DFT results

Co6 Ta1 W1 (#187) / SevenNet-l3i5 (machine-learned potential) / bulk elastic modulus 290 GPa
N1 Ta1 V1 (#129) / DFT-PBE / bulk elastic modulus 278 GPa
WMoS2Se2 (Pm) / SevenNet-l3i5+D3(BJ) (machine-learned potential) / bulk elastic modulus 55 GPa
yttrium niobate (YNbO₄) (#13) / MACE-MPA-0+D3(BJ) (machine-learned potential) / bulk elastic modulus 151 GPa
Ba3 O9 Ti1 Zr2 (#164) / MACE-MPA-0+D3(BJ) (machine-learned potential) / bulk elastic modulus 158 GPa
Ga1 In3 Se3 Te1 (#8) / SevenNet-0+D3(BJ) (machine-learned potential) / bulk elastic modulus 28 GPa
TiRu2 (I41/amd) / PET-MAD-S 1.6 (machine-learned potential) / bulk elastic modulus 208 GPa
Cd1 Cl4 Zn1 (#10) / PBE+D3(BJ) / bulk elastic modulus 23 GPa
Co6 Pd1 (#12) / MEAM (force field) / bulk elastic modulus 227 GPa
Al2 B4 N1 P5 (#8) / PET-MAD-S 1.6 (machine-learned potential) / bulk elastic modulus 154 GPa
La2 Zn1 (#140) / DFT-PBEsol / bulk elastic modulus 43 GPa
Al8 La3 Y1 (#115) / PET-OMAD-S (machine-learned potential) / bulk elastic modulus 66 GPa
TaNbTiVO8 (Cm) / SevenNet-l3i5 (machine-learned potential) / bulk elastic modulus 147 GPa
Hf2 O8 Ti1 V1 (#2) / SevenNet-l3i5 (machine-learned potential) / bulk elastic modulus 215 GPa
Ge5 N8 Sn1 (#6) / DFT-PBEsol / bulk elastic modulus 144 GPa
Al3 In1 N1 Sb3 (#160) / MACE-MPA-0 (machine-learned potential) / bulk elastic modulus 63 GPa